Computed values

Crystal	System	Theory	Remark	Result
monoclinic HfO2(-111) after fluorination to a coverage of 18.3 F/nm²	one impact of a neutral 50 eV Ar atom, incident along the normal, on a line that passes 1.14 Å from F 1.0 Å above the top and 1.30 Å from Hf 0.5 Å below the top, slab at 0 K	r2SCAN molecular dynamics	one trajectory, not a mean	greatest depth of the Ar (below the host's highest atom, negative above it) 1.91 Å; closest approach of the projectile to any F atom 1.58 Å; closest approach of the projectile to any Hf atom 1.83 Å; closest approach of the projectile to any O atom 1.68 Å; greatest recoil energy of any of the slab's O atoms 4.58 eV; greatest recoil energy of any of the slab's Hf atoms 2.76 eV
Si(100)-(2×1):Cl with one Cl per dimer Si atom	one impact of a neutral 35 eV Ar atom, incident along the normal, aimed at a point 0.1 Å from the highest Si atom, on a line that passes 0.75 Å from Cl 1.9 Å above the top and 0.10 Å from Si at the top, slab at 0 K	r2SCAN molecular dynamics	one trajectory, not a mean	greatest depth of the Ar (below the host's highest atom, negative above it) -1.26 Å; closest approach of the projectile to any Cl atom 1.58 Å; closest approach of the projectile to any Si atom 2.17 Å; greatest recoil energy of any of the slab's Si atoms 4.72 eV; greatest recoil energy of any of the slab's Cl atoms 20.71 eV
clean W(110) surface	one impact of a neutral 25 eV Ar atom, incident along the normal, on a line that passes 0.87 Å from W at the top and 0.84 Å from W 2.1 Å below the top, slab at 0 K	r2SCAN molecular dynamics	one trajectory, not a mean	greatest depth of the Ar (below the host's highest atom, negative above it) -1.12 Å; closest approach of the projectile to any W atom 1.60 Å; greatest recoil energy of any of the slab's W atoms 6.98 eV
free sheet of graphene	one impact of a neutral 35 eV Ar atom, incident along the normal, aimed at a point 0.1 Å from the middle of the widest gap between the top atoms, on a line that passes 1.32 Å from C at the top and 1.36 Å from C at the top, slab at 0 K	r2SCAN molecular dynamics	one trajectory, not a mean	greatest depth of the Ar (below the host's highest atom, negative above it) -0.54 Å; closest approach of the projectile to any C atom 1.82 Å; greatest recoil energy of any of the slab's C atoms 2.92 eV
rearranged form of amorphous Si3N4 with F and NH	one impact of a neutral 50 eV Ar atom, incident along the normal, on a line that passes 1.77 Å from H 0.7 Å above the top and 1.30 Å from N at the top, slab at 0 K	r2SCAN molecular dynamics	one trajectory, not a mean; a learned potential made the glass	greatest depth of the Ar (below the host's highest atom, negative above it) 0.79 Å; closest approach of the projectile to any F atom 2.53 Å; closest approach of the projectile to any H atom 1.86 Å; closest approach of the projectile to any N atom 1.69 Å; closest approach of the projectile to any Si atom 1.52 Å